DFT results

[rev-vdW-DF2] PtSnVSe6 (P3m1), (0001) in-plane biaxial strain of -1%: perpendicular strain ε⊥ along the (0001) normal = 1.226 %
[DFT-r2SCAN] SnSi5Ge6 (P3m1), -3% biaxial strain in the (0001) plane: perpendicular strain ε⊥ along the (0001) normal = 1.096 %
[DFT-PBE] MgZn3O4 (P3m1), +1.5% biaxial strain in the (0001) plane: perpendicular strain ε⊥ along the (0001) normal = -1.486 %
[DFT-PBE] ordered In0.5Ga0.5N (P3m1), (0001) in-plane biaxial strain of +1%: perpendicular strain ε⊥ along the (0001) normal = -0.558 %